Crystal	Space group	System	Method	Nearest-neighbour O–Sb distance, charge state 0 [Å]	Δr(O) from the lattice site, q = 0 [Å]
monoclinic BiSbTe₃	P2/m	oxygen substitutional on tellurium (OTe), ordered-alloy host, defect on the 2n Wyckoff position with 1 Sb and 2 Bi neighbours (mean distance 3.04 Å)	HSE06 hybrid DFT	2.01	1.18